First-principles data

* gallium(III) nitride, Fe-vacancy pair (Fe_Ga–V_Ga), charge -2, spin 3, about C1 symmetry, nucleus: Ga with 4 N at 1.93 to 1.95 Å, 3.21 Å from the atom with the most spin: HSE06 (remark: the isotropic part lacks core polarization) isotropic hyperfine parameter a(⁶⁹Ga) 5.69 MHz, dipolar hyperfine coupling T(⁶⁹Ga) (A∥ = A_iso + 2T) 0.64 MHz